Calculated properties

According to PET-OMAD-S (machine-learned potential), Sc2AlInN4 [Pm] has a volume of 13.4 Å³/atom.
At the HSE06 level, a neutral Sb vacancy in Ag6SnSb [P4/mmm] (32-atom cell, from the pure elements) (remark: doubtful: it includes the strain energy of another functional's geometry) shows a defect formation enthalpy ΔH_f of 0.95 eV.
According to HSE06, CaMg2CdTe3Se [Immm] has a calculated VBM–CBM gap of 0.99 eV.
According to vdW-DF2, the Bi_{Sb} defect (3-fold site) in Ra3Mg2Sb4 [C2/m] (1 in 16) (remark: doubtful: it includes the strain energy of another functional's geometry) has an energy of substitution of 0.36 eV.
At the LDA level, Co3AgCu3 [Cm] shows a magnetization M of 0.66 Bohr magnetons per atom.
According to r²SCAN+D3(BJ)+SOC, Ca2SnBi4 [I4/mmm] has a density of states within about 0.4 eV of the Fermi energy of 0.468 states/eV per atom.
At the r²SCAN level, a (001) slab of ScZnIn2 [Cmcm] (5.0 Å film) shows an average nearest-neighbor distance of 2.785 Å, a height difference between the highest and lowest nuclei in the film of 2.914 Å and a shortest nearest-neighbor distance of 2.756 Å.
At the PBEsol+SOC level, the Gd_{Ag} defect in alpha′-Ag3In (1 in 24) shows a density of states within about 0.4 eV of the Fermi energy of 0.378 states/eV per atom, a net spin magnetization integrated over the cell of 7.172 μ_B, a maximum atom-resolved spin moment of 6.820 μ_B and a largest single-atom μ_orb (magnitude) of 0.067 μ_B.
At the r²SCAN+D3(BJ) level, a (100) slab of Ba2Y2Ge2O [I4/mmm] (4.6 Å film) shows an ionization potential (IP) of 1.93 eV.
At the r²SCAN+rVV10 level, a neutral O vacancy (site 1 of 4) in NbWTi2O8 [Cmm2] (24-atom cell) shows a density of states within about 0.4 eV of the Fermi energy of 0.337 states/eV per atom.
According to PET-OMat-S (machine-learned potential), the neutral V_{Cd} defect (site 3 of 3) in Cd3ZnS2Te2 [P3m1] (32-atom cell, from the pure elements) has a defect formation enthalpy ΔH_f of 2.42 eV.
At the r²SCAN level, the (001) surface of ZrCuGe [P4/nmm] (13.3 Å film) shows a surface formation energy of 1.95 J/m2.